Calculated properties

Nb2CrTe6 (P-1); r2SCAN+rVV10; minimum Cr–Te interatomic distance: 2.69 angstrom; minimum Nb–Te interatomic distance: 2.73 angstrom
ScHfNi2Ga4 (Amm2); r2SCAN meta-GGA; minimum Ni–Ga interatomic distance: 2.42 angstrom; minimum Hf–Ni interatomic distance: 2.66 angstrom; minimum Sc–Ni interatomic distance: 2.66 angstrom
CaAgBr4 (P21/c); r2SCAN+rVV10; minimum Ag–Br interatomic distance: 2.60 angstrom; minimum Ca–Br interatomic distance: 2.85 angstrom
W2NbMnLi4O12 (P1); r2SCAN+U; minimum W–O interatomic distance: 1.81 angstrom; minimum Nb–O interatomic distance: 1.84 angstrom; minimum Mn–O interatomic distance: 1.92 angstrom; minimum Li–O interatomic distance: 1.95 angstrom